Simulation summary

1. CsMgRhCl6 (P312): PBEsol (remark: without LO-TO splitting) highest optical phonon frequency at Γ 339 cm⁻¹